Simulation summary

formula; symmetry; system; functional; remark; result
Sc2Ge2O7; P41212; (001) surface; DFT-r2SCAN; may be polar; surface energy 1.6 J/m²
GaAl3O6; C2/m; -; DFT-r2SCAN; -; net magnetic moment 0.0 μB per atom
FeIrAl2; Fm-3m; -; DFT-r2SCAN; -; formation energy -0.6 eV per atom
Cu1 O6 Sc3; Ibca; -; DFT-r2SCAN; -; "density 4.23 g/cm³; energy above competing phases 72 meV/atom; cohesive energy 6.28 eV/atom"
Cl10 Cr2 F2 K1 Tl3 V2; P1; -; DFT-r2SCAN; -; "density 4.27 g/cm³; energy above competing phases 28 meV/atom; cohesive energy 3.62 eV/atom"
CuIn2AsSe2; I-4m2; (001) surface; r²SCAN+rVV10; -; ionization potential 5.1 eV
Cd8 Cu1 Hg2 Mo1 Se4 Te8; Cm; -; r²SCANh; -; calculated band gap 0.8 eV
NaSr6O6(O2); P21/c; -; DFT-r2SCAN; -; "density 4.59 g/cm³; energy above competing phases 29 meV/atom; cohesive energy 4.84 eV/atom"
Y6Ni3Rh3Bi4Sb2; Pmm2; -; DFT-r2SCAN; -; formation energy -0.9 eV per atom
(102) Cd1 Ge1 In2 P4 surface; I-42m; -; r²SCAN+rVV10; -; ionization potential 5.5 eV
CsAg7Bi8F32; Immm; -; r²SCAN0; -; formation energy -2.2 eV per atom
Al1 Co1 Ta1; Imma; -; DFT-r2SCAN; the magnetic order is undecided; "largest atomic moment 1.32 μB; magnetisation 0.39 T; size of the spin polarisation at Fermi level 20 %; lead of parallel spins over the best other order 4 meV per magnetic atom"
(111) Al16 Cu12 Na1 O48 Th2 Tl1 surface; F23; -; DFT-r2SCAN; may be polar; surface energy 1.8 J/m²
(331) L21 Cu2TiIn surface; -; -; DFT-r2SCAN; -; work function 4.6 eV
Ga1 Mg2 N4 Sb1; Pc; start: r²SCAN; G₀W₀@r²SCAN; -; "least direct gap by G0W0 from r2SCAN 3.29 eV; excess of the least direct gap over the band gap by G0W0 from r2SCAN 0.00 eV"
Li1 N3 Ti2; Immm; -; DFT-PBEsol; -; formation energy -1.5 eV per atom